Simulation summary

- (0001)-oriented α-Al2O3 with its surface hydroxylated to 15.3 bridging OH per nm², surface O atom (bonded to H and 2 Al, and to Ta of the adsorbate; donating 2 H bonds to O; level with the adsorbate-free surface's top heavy atom; O-Al 1.88 to 2.02 Å, O-adsorbate Ta 2.30 Å) beside the adsorbed product of the step O-H* + TaCl5 → O-TaCl4* + HCl, coverage 0.73 per nm²: r2SCAN+rVV10 (remark: the product may have lower forms) internuclear distance of the oxygen-hydrogen bond 0.98 Å, closest H···O contact among donated hydrogen bonds 2.03 Å
- α-cristobalite SiO2(101) surface with 4.9 single silanol groups per nm², O atom (in Cl3H2HfO3Ti; bonded to H and Hf; accepting an H bond from O) of the adsorbed product of the step Hf-O-H* + TiCl4 → Hf-O-TiCl3* + HCl (earlier: HfCl4 binds at O-H and loses Cl as HCl, then H2O replaces the grafted group's Cl with OH, releasing HCl (three times)), coverage 0.61 per nm²: r2SCAN+rVV10 (remark: the product may have lower forms) internuclear distance of the oxygen-hydrogen bond 0.96 Å, internuclear distance of the oxygen-hafnium bond 1.95 Å, r(H···A) as hydrogen-bond acceptor from O–H 1.86 Å, height along the surface normal, measured from the adsorbate-free slab's topmost heavy atom 1.6 Å
- hydroxyl-terminated wurtzite ZnO(0001) with bridging OH at a surface density of 5.6 nm⁻², surface O atom (bonded to H and Zn, and to Hf of the adsorbate; donating an H bond to O; 0.6 Å above the adsorbate-free surface's top heavy atom) beside the adsorbed product of the step O-H* + HfCl4 → O-HfCl3* + HCl, coverage 0.92 per nm²: r2SCAN+rVV10 (remark: the slab has an unscreened polarization field; the product may have lower forms) internuclear distance of the oxygen-hydrogen bond 1.07 Å, internuclear distance of the oxygen-zinc bond 1.97 Å, O–Hf bond length to the adsorbate 1.99 Å, H-bond distance between its own H and the accepting O atom 1.41 Å
- a-InGaZnO4 with OH coverage of 6.9 nm⁻², surface O atom (bonded to H and Ga, and to W of the adsorbate; donating an H bond to O; 1.4 Å below the adsorbate-free surface's top heavy atom) beside the adsorbed product of the step O-H* + WF6 → O-WF5* + HF, coverage 0.86 per nm²: r2SCAN+rVV10 (remark: one small patch, and a learned potential made the glass; the surface is metastable, as it has a lower form; the product may have lower forms) internuclear distance of the oxygen-hydrogen bond 0.97 Å, internuclear distance of the oxygen-gallium bond 1.97 Å, O–W bond length to the adsorbate 2.05 Å, H-bond distance between its own H and the accepting O atom 2.25 Å
- bare monoclinic ZrO2(-111), O atom (bonded to H and C, and to Zr of the surface) of intact adsorbed acetic acid, coverage 0.75 per nm²: r2SCAN+rVV10 (remark: at best metastable, as a reacted form is lower) internuclear distance of the oxygen-hydrogen bond 0.97 Å, internuclear distance of the oxygen-carbon bond 1.49 Å, distance from adsorbate O to the bonded surface Zr atom 2.28 Å, height along the surface normal, measured from the adsorbate-free slab's topmost heavy atom 1.2 Å
- (0001) surface of 4H-SiC with every top-layer Si atom terminated by a single OH, surface O atom (bonded to H and Si, and to Al of the adsorbate; donating an H bond to O; 0.1 Å above the adsorbate-free surface's top heavy atom) beside intact adsorbed AlEt3, coverage 1.02 per nm²: r2SCAN+rVV10 (remark: an idealized termination) internuclear distance of the oxygen-hydrogen bond 1.00 Å, internuclear distance of the oxygen-silicon bond 1.71 Å, O–Al bond length to the adsorbate 2.06 Å, H-bond distance between its own H and the accepting O atom 1.75 Å
- bare monoclinic HfO2(001), surface O atom (bonded to H and 2 Hf; donating an H bond to O; level with the adsorbate-free surface's top heavy atom) beside reacted MeOH (split into CH3O (on Hf) and H (on O)), coverage 0.95 per nm²: r2SCAN+rVV10 (remark: the surface is metastable, as it has a lower form; other products may be lower) internuclear distance of the oxygen-hydrogen bond 0.97 Å, smallest bond length d(O–Hf) 2.07 Å, largest bonded O–Hf distance 2.20 Å, H-bond distance between its own H and the accepting O atom 1.97 Å
- fully oxygen-covered TiN(111), with the O adatoms extending the N sublattice and a third of them carrying H, surface O atom (bonded to H and 3 Ti; donating an H bond to O, donating an H bond to S; 0.1 Å below the adsorbate-free surface's top heavy atom) beside reacted MeSO3H (split into CH3O3S (with no bond to the surface) and H (on O)), coverage 1.08 per nm²: r2SCAN+rVV10 (remark: an idealized termination; other products may be lower) internuclear distance of the oxygen-hydrogen bond 1.08 Å, smallest bond length d(O–Ti) 2.04 Å, largest bonded O–Ti distance 2.07 Å, H-bond distance between its own H and the accepting S atom 2.22 Å, H-bond distance between its own H and the accepting O atom 1.35 Å
- uncovered (111) face of iridium, O atom (bonded to H and O, and to Ir of the surface) of intact adsorbed H2O2, coverage 0.98 per nm²: r2SCAN+rVV10 (remark: at best metastable, as a reacted form is lower) internuclear distance of the oxygen-hydrogen bond 0.98 Å, O–O bond length 1.46 Å, distance from adsorbate O to the bonded surface Ir atom 2.22 Å, height along the surface normal, measured from the adsorbate-free slab's topmost heavy atom 2.3 Å
- OH/H-terminated AlN(10-10) (one OH on each top-layer Al, one H on each top-layer N), surface O atom (bonded to H and Al, and to Hf of the adsorbate; donating an H bond to O; level with the adsorbate-free surface's top heavy atom; one of 2 alike) beside intact adsorbed HfCl4, coverage 1.08 per nm²: r2SCAN+rVV10 (remark: the surface is metastable, as it has a lower form) internuclear distance of the oxygen-hydrogen bond 0.98 Å, internuclear distance of the oxygen-aluminum bond 1.77 Å, O–Hf bond length to the adsorbate 2.23 Å, H-bond distance between its own H and the accepting O atom 1.93 Å
- pristine (010) facet of β-phase Ga2O3, surface O atom (bonded to H and 2 Ga; 0.1 Å below the adsorbate-free surface's top heavy atom) beside reacted acetic acid (split into C2H3O2 (on Ga) and H (on O)), coverage 0.73 per nm²: r2SCAN+rVV10 (remark: the surface is metastable, as it has a lower form; other products may be lower) internuclear distance of the oxygen-hydrogen bond 0.96 Å, smallest bond length d(O–Ga) 1.87 Å, largest bonded O–Ga distance 1.99 Å
- silicon (100) surface (2×1) whose dimers each carry one hydrogen atom and one OH group, with all the groups on the same side of the row, surface O atom (bonded to H and Si, and to B of the adsorbate; level with the adsorbate-free surface's top heavy atom) beside intact adsorbed BH3, coverage 0.85 per nm²: r2SCAN+rVV10 internuclear distance of the oxygen-hydrogen bond 0.97 Å, internuclear distance of the oxygen-silicon bond 1.73 Å, O–B bond length to the adsorbate 1.62 Å